First-principles data

Crystal & Symmetry & System & Theory & Bulk elastic modulus [GPa] \\
\hline
Sr2PdGa3 & P6_3/mmc, #194 & - & PET-MAD-S 1.6 (machine-learned potential) & 52 \\
BaAl2Ga2O7 & P63/m & at 4.5 GPa & HSEsol & 186 \\
Ba2CdSeO6 & Fm-3m, #225 & - & r2SCAN & 130 \\
RbInBiH & P3m1, #156 & - & LDA & 24 \\